First-principles data

Al$_{2}$O$_{3}$ (amorphous, 7.2 surface OH per nm²), surface O atom (bonded to H and Al, and to Hf of the adsorbate; donating an H bond to O; 0.6 Å below the adsorbate-free surface's top heavy atom) beside intact adsorbed Hf(MeCp)2Me(OMe), coverage 0.45 per nm²; r2SCAN ΔSCF on r2SCAN+rVV10 geometries (remark: its lab check passed, but had no case like this; one small patch, and a learned potential made the glass; the surface is metastable, as it has a lower form; a bond of the surface opens); binding energy E$_{b}$ of the oxygen 1s level with respect to the vacuum level of the surface without adsorbates (calibrated to one measured line) 536.41 eV; E$_{B}$(O 1s) − E$_{B}$(substrate O 1s) 0.38 eV; O 1s CLS in the initial-state approximation, relative to the substrate peak 0.12 eV; relaxation contribution to the O 1s chemical shift with respect to the substrate peak 0.26 eV
α-cristobalite SiO$_{2}$(101) surface with 4.9 single silanol groups per nm², surface O atom (bonded to Si, and to Mo of the adsorbate; 0.3 Å below the adsorbate-free surface's top heavy atom) beside the adsorbed product of the step O-MoCl4* + H2O2 → O-MoCl3(OOH)* + HCl (earlier: MoCl5 binds at O-H and loses Cl as HCl), coverage 0.61 per nm²; r2SCAN ΔSCF on r2SCAN+rVV10 geometries (remark: its lab check passed, but had no case like this; the product may have lower forms); binding energy E$_{b}$ of the oxygen 1s level with respect to the vacuum level of the surface without adsorbates (calibrated to one measured line) 537.91 eV; E$_{B}$(O 1s) − E$_{B}$(substrate O 1s) -0.06 eV; O 1s CLS in the initial-state approximation, relative to the substrate peak 1.15 eV; relaxation contribution to the O 1s chemical shift with respect to the substrate peak -1.21 eV
hydroxylated (0001) surface of hexagonal La$_{2}$O$_{3}$ with 10.0 OH groups per nm², surface O atom (bonded to H and 3 La, and to Zr of the adsorbate; donating an H bond to O; 0.1 Å below the adsorbate-free surface's top heavy atom) beside the adsorbed product of the step O-Zr(NMe2)3* + H2O → O-Zr(NMe2)2(OH)* + HNMe2 (earlier: Zr(NMe2)4 binds at O-H and loses NMe2 as HNMe2), coverage 0.83 per nm²; r2SCAN ΔSCF on r2SCAN+rVV10 geometries (remark: its lab check passed, but had no case like this; one of several forms of this termination; the surface is metastable, as it has a lower form; the product may have lower forms; a little less sure, as it converged slowly); binding energy E$_{b}$ of the oxygen 1s level with respect to the vacuum level of the surface without adsorbates (calibrated to one measured line) 534.15 eV
clean monoclinic HfO$_{2}$($\bar{1}$11) slab, surface O atom (bonded to Hf, and to W of the adsorbate; 1.2 Å above the adsorbate-free surface's top heavy atom) beside reacted WCl6 (split into Cl5W (on Hf and O) and Cl (on Hf)), coverage 0.76 per nm²; r2SCAN ΔSCF on r2SCAN+rVV10 geometries (remark: its lab check passed, but had no case like this; other products may be lower; less sure, as electrons probably drifted into a level that the hole pulls down); binding energy E$_{b}$ of the oxygen 1s level with respect to the vacuum level of the surface without adsorbates (calibrated to one measured line) 536.70 eV; E$_{B}$(O 1s) − E$_{B}$(substrate O 1s) 1.22 eV; relaxation contribution to the O 1s chemical shift with respect to the substrate peak -0.42 eV
(0001)-oriented wurtzite-phase ZnO, surface-hydroxylated to 5.6 bridging OH groups/nm², surface O atom (bonded to 2 H and Zn; donating an H bond to Cl, donating an H bond to O; 0.6 Å above the adsorbate-free surface's top heavy atom) beside reacted HCl (split into Cl (on Zn) and H (on O)), coverage 0.92 per nm²; HSE06 ΔSCF on r2SCAN+rVV10 geometries (remark: its lab check passed, but had no case like this; the slab has an unscreened polarization field; the slab's own field lowers the top's lines by roughly 0.2 eV against the substrate's; other products may be lower); binding energy E$_{b}$ of the oxygen 1s level with respect to the vacuum level of the surface without adsorbates (calibrated to one measured line) 536.35 eV; E$_{B}$(O 1s) − E$_{B}$(substrate O 1s) 3.24 eV
Mo(110)-(2×1)-O (θ = 1/2, 3-fold hollow sites), O atom (in ClMoO2; bonded to Mo, and to Mo of the surface) of the adsorbed product of the step MoO2Cl2 → MoO2Cl* + Cl*, coverage 0.89 per nm²; PBEsol ΔSCF on r2SCAN+rVV10 geometries (remark: its lab check passed, but had no case like this; the product may have lower forms); O 1s core-level binding energy relative to E$_{F}$ (calibrated against one experimental peak) 530.35 eV
TiN(001)/a-HfO$_{2}$/a-SiO$_{2}$/TiN(001) with 1.7 nm⁻² of excess O, O atom (bonded to 2 Si at 1.61 to 1.65 Å with an angle of 144°; 2.7 Å from the defect's centre; 4.7 Å into the amorphous SiO2 from the electrode's outer plane) at N on O's site (2.1 Å into the amorphous SiO2 from the electrode's outer plane) in a stack; PBEsol ΔSCF on r2SCAN geometries (remark: atoms' shifts narrowly missed their lab check; one small model of the interface; the stack has a lower, rebuilt form; the oxide's binding energies are probably too high); O 1s BE (vs. E$_{F}$, calibrated to one measured line) 532.09 eV
uncovered (100) face of Si$_{0.5}$Ge$_{0.5}$, reconstructed into asymmetric dimers with primitive (2×2) periodicity, O atom (bonded to C, and to Si of the surface) of intact adsorbed acetylacetone (enol), coverage 0.82 per nm²; r2SCAN ΔSCF on r2SCAN+rVV10 geometries (remark: one random arrangement of the alloy); binding energy E$_{b}$ of the oxygen 1s level with respect to the vacuum level of the surface without adsorbates (calibrated to one measured line) 536.83 eV
clean monoclinic ZrO$_{2}$($\bar{1}$11) slab, surface O atom (bonded to 3 Zr, and to Ti of the adsorbate; 1.1 Å below the adsorbate-free surface's top heavy atom) beside reacted Ti(OiPr)4 (split into C9H21O3Ti (on O and Zr) and C3H7O (on Zr)), coverage 0.56 per nm²; HSE06 ΔSCF on r2SCAN+rVV10 geometries (remark: its lab check passed, but had no case like this; other products may be lower); binding energy E$_{b}$ of the oxygen 1s level with respect to the vacuum level of the surface without adsorbates (calibrated to one measured line) 535.24 eV; E$_{B}$(O 1s) − E$_{B}$(substrate O 1s) 0.07 eV
β-Si$_{3}$N$_{4}$(0001) surface with 6.0 OH and 6.0 NH groups per nm², surface O atom (bonded to Si, and to Hf of the adsorbate; 0.2 Å above the adsorbate-free surface's top heavy atom) beside reacted HfCp(NMe2)3 (turned into C11H24HfN3 (with H from the slab, on O)), coverage 0.67 per nm²; PBEsol ΔSCF on r2SCAN+rVV10 geometries (remark: its lab check passed, but had no case like this; the surface is metastable, as it has a lower form; other products may be lower); binding energy E$_{b}$ of the oxygen 1s level with respect to the vacuum level of the surface without adsorbates (calibrated to one measured line) 535.60 eV
monoclinic HfO$_{2}$(010) sandwiched between W(110) electrodes with 5.6 additional O atoms/nm², O atom (bonded to 3 Hf at 2.02 to 2.12 Å; 2.2 Å from the defect's centre; 3.8 Å into the monoclinic HfO2(010) from the electrode's outer plane) at an O vacancy (1.9 Å into the monoclinic HfO2(010) from the electrode's outer plane) in a stack; PBEsol ΔSCF on r2SCAN geometries (remark: atoms' shifts narrowly missed their lab check; one small model of the interface; the oxide's binding energies are probably too high); O 1s BE (vs. E$_{F}$, calibrated to one measured line) 530.83 eV
(010)-oriented β-Ga$_{2}$O$_{3}$ with a hydroxylated surface (terminal OH: 5.8 × 10¹⁴ cm⁻², bridging OH: 5.8 × 10¹⁴ cm⁻²), surface O atom (bonded to H and Ga, and to Ti of the adsorbate; 0.4 Å below the adsorbate-free surface's top heavy atom; one of 2 alike) beside the adsorbed product of the step O-H* + Ti(OiPr)4 → O-Ti(OiPr)3* + iPrOH, coverage 0.73 per nm²; HSE06 ΔSCF on r2SCAN+rVV10 geometries (remark: its lab check passed, but had no case like this; the product may have lower forms); binding energy E$_{b}$ of the oxygen 1s level with respect to the vacuum level of the surface without adsorbates (calibrated to one measured line) 537.17 eV; E$_{B}$(O 1s) − E$_{B}$(substrate O 1s) 1.41 eV